Compound	Symmetry	Case	Method	Remark	Result
Sn5S2Se3	I4/mmm	on the lattice of Pb5S2Se3	HSE06	doubtful: the cells may differ in a second way, such as a distortion that only some of them made, so their differences needn't come from the stated change	calculated min. direct gap 0.282 eV
PbO2	I41/amd	-3% biaxial strain in the (100) plane	PBEsol	-	lowest ω_opt(Γ) (< 0 if imaginary) 41.39 cm-1
W2MoRu	Fm-3m, #225	-	vdW-DF-C09	-	ΔH_f 0.17 eV/atom
Ti2W3	R-3m, #166	-	PBEsol+DMFT	-	calculated band gap 0.00 eV
TaIrGa5	P4/mmm	-	LDA	doubtful	average DOS within approximately ±0.2 eV of the Fermi level 0.413 states/eV per atom
NaICl2	C2/c, #15	-	r²SCAN+D4	-	static dielectric constant ε_0 9.6
ordered Zn0.25Hg0.75Se0.25Te0.75	R3m, #160	-	LDA	-	volume 30.7 Å^3/atom
Mg6SeTe5	R3, #146	+3% isotropic strain within the (10-10) plane	HSE06	-	lowest ω_opt(Γ) (< 0 if imaginary) 44.65 cm-1